First-principles data

DFT-HSE06 run on PdAgSn₂, (11-20)-oriented film, thickness ≈ 10 Å, Sb substituted for the outermost Sn finished: work function = 4.71 eV
DFT (LDA) run on Y₆Ru₅Ag, (001)-oriented film, around 7 Å thick, {110} surface in the parent cubic setting, substitutional Rh on the outermost Ru sites finished: work function = 3.27 eV
DFT-PBEsol run on ScNbGe (P4/nmm), (001) surface, 14.8 Å film finished: work function = 2.69 eV
DFT-HSE06 run on RhPt₂Sn₄ (R-3m), (10-11) slab, 10.9 Å thick film finished: work function = 4.30 eV
DFT-r2SCAN run on Y₂PtGa₂ (C2/m), (010) slab, 8.5 Å thick film (remark: doubtful: the cells may differ in a second way, such as a distortion that only some of them made, so their differences needn't come from the stated change) finished: work function = 3.79 eV
HSEsol run on Y₅PtZn₄ (P4/mmm), (101) slab, 3.5 Å thick film finished: work function = 3.59 eV
DFT-HSE06 run on V₂CSn MAX phase, (11-20) slab, 6.2 Å thick film finished: work function = 4.06 eV
HISS run on Cr4Al, (110) film, about 9 Å thick ({310} on the underlying cubic axes), with V for the outermost Cr finished: work function = 3.86 eV
DFT-PBEsol run on Ag₃Cu₇ (P4mm), (110) slab, 7.7 Å thick film finished: work function = 4.58 eV
optB88-vdW run on TaWC₂, (11-20)-oriented film, ca. 7 Å thick finished: work function = 4.68 eV
DFT-r2SCAN run on MgHf₂Ir₃ (P4/mmm), (110) slab, 8.9 Å thick film finished: work function = 4.45 eV
DFT-PBEsol run on TaMo₂C (P6₃/mmc), (11-20) slab, 7.5 Å thick film finished: work function = 4.01 eV
DFT-r2SCAN run on TiMnCoGe (F-43m), (110) slab, 4.1 Å thick film (remark: doubtful) finished: work function = 4.25 eV
DFT (LDA) run on Ta₄Rh (I4/m), (110) slab, 10.1 Å thick film finished: work function = 3.61 eV
DFT-PBEsol run on ScZr₄N₅, (110)-oriented film, around 10 Å thick, {210} surface in the parent cubic setting, substitutional P on the outermost N sites finished: work function = 4.45 eV
SOGGA run on CoCuSn₄ (R-3m), (11-20) slab, 8.8 Å thick film finished: work function = 4.26 eV
DFT-r2SCAN run on Hf₂Ni₃Cu₄ (C2/m), (001) slab, 6.0 Å thick film finished: work function = 4.82 eV
optB88-vdW run on zirconium(IV) telluride (C2/m), (010) slab, 11.6 Å thick film finished: work function = 4.80 eV
DFT-HSE06 run on MoRu₂Al (P4/mmm), (110) slab, 4.2 Å thick film finished: work function = 4.81 eV
DFT-PBEsol run on Ru₃Ir (Imm2), (100) slab, 6.8 Å thick film finished: work function = 4.64 eV
HSE06+D3(BJ) run on MoVTe₄ (Cm), 2D sheet, layer count 3 (remark: doubtful) finished: work function = 4.99 eV
DFT-r2SCAN run on Ta₅Ru₆Pt (Immm), (001) slab, 19.0 Å thick film finished: work function = 4.71 eV
DFT-r2SCAN run on Co₄Pt₂Cu (R-3m), (11-20) slab, 6.5 Å thick film finished: work function = 4.68 eV
DFT-HSE06 run on CaPtAl (Pnma), (100) surface, 10.6 Å film finished: work function = 4.07 eV